rhombohedral MgIn4As4Se in R3m by PET-OMAD-S+D3(BJ) (machine-learned potential) → volume 27.1 Å³/atom